compound & symmetry & system & theory & remark & result \\
\hline
C6H5FN2 & P-1 & - & LAK & - & calculated energy gap 3.81 eV \\
SrCd2Br6 & C2/m & - & r²SCAN & doubtful & harmonic average of the effective mass of holes over crystal directions 1.428 m_0 \\
WNiCoCu & F-43m & on the lattice of WRhCoCu & WC & doubtful & density of states within about 0.2 eV of the Fermi energy 0.906 states/eV per atom; maximum site-projected spin moment 0.900 Bohr magnetons \\
Cd3Zn2Te4Se & Cm & pressurized to 6 GPa & HSE06 & - & distance from Zn to its farthest first-shell neighbor 2.593 Å; relative volume variation -10.15 % \\